Calculated properties

At the r2SCAN level, bcc columbium shows a near-Fermi-level density of states (DOS, window half-width ≈ 0.2 eV) of 1.458 states/eV per atom and an average Fermi velocity of 5.809 10⁵ m/s.
According to r2SCAN, cubic NaS (disodium disulfide) (space group Pm3̄m, cubic) has a near-Fermi-level density of states (DOS, window half-width ≈ 0.2 eV) of 0.882 states/eV per atom, an average Fermi velocity of 5.093 10⁵ m/s and a relative energy E_rel (reference: P6̄2m structure) of 417.1 meV atom⁻¹.
According to LDA, cubic GaBi (gallium bismide) (space group F4̄3m, cubic) (in the GaSb lattice) (remark: doubtful) has a near-Fermi-level density of states (DOS, window half-width ≈ 0.2 eV) of 0.065 states/eV per atom.
According to LDA, tetragonal CN₂Zr₃ (space group I4/mmm, tetragonal) has a near-Fermi-level density of states (DOS, window half-width ≈ 0.2 eV) of 0.269 states/eV per atom.
At the LDA level, In3GaTe3Se (space group Immm) (+1.6% uniaxial strain along [100]) shows a near-Fermi-level density of states (DOS, window half-width ≈ 0.2 eV) of 0.427 states/eV per atom.
At the PBEsol level, cubic perovskite BaRuO3 (space group Pm-3m) (on the lattice of BaFeO3) (remark: doubtful) shows a near-Fermi-level density of states (DOS, window half-width ≈ 0.2 eV) of 0.625 states/eV per atom and a max. atomic spin moment ms of 0.791 μ_B.
At the PBEsol+D3(BJ)-ATM level, trigonal NbPtSSe₃ (space group P3m1, trigonal) shows a near-Fermi-level density of states (DOS, window half-width ≈ 0.2 eV) of 0.507 states/eV per atom.
According to r2SCAN+rVV10, orthorhombic Cr₂I₂OTe (space group Pmm2, orthorhombic) has a near-Fermi-level density of states (DOS, window half-width ≈ 0.2 eV) of 0.435 states/eV per atom, a spin polarization near EF of 84.03 % and a max. atomic spin moment ms of 3.504 μ_B.
At the PBEsol level, hexagonal hafnium rhodium germanide HfRhGe (space group P6̄2m, hexagonal) ((0001) biaxial strain, ε = +2.25%) shows a near-Fermi-level density of states (DOS, window half-width ≈ 0.2 eV) of 0.790 states/eV per atom, an E(ε) − E(0) of 10.43 meV atom⁻¹ and an average in-plane stress (tensile positive) of 4.481 GPa.
At the r2SCAN level, ZrRu2Nb2N5 (space group Imm2) (at 10 GPa) shows a near-Fermi-level density of states (DOS, window half-width ≈ 0.2 eV) of 0.436 states/eV per atom.
According to r2SCAN+D3(BJ), a 2D sheet of AsInS₄ (remark: doubtful: the average over energy may be far from the value at the Fermi level itself, and can even change the other way) has a near-Fermi-level density of states (DOS, window half-width ≈ 0.2 eV) of 0.249 states/eV per atom.
At the PBE+D3(BJ) level, tetragonal CuAl₃ intermetallic (space group P4/mmm, tetragonal) shows a near-Fermi-level density of states (DOS, window half-width ≈ 0.2 eV) of 0.292 states/eV per atom, an average Fermi velocity of 11.05 10⁵ m/s and a relative energy E_rel (reference: P3̄m1 structure) of -67.55 meV atom⁻¹.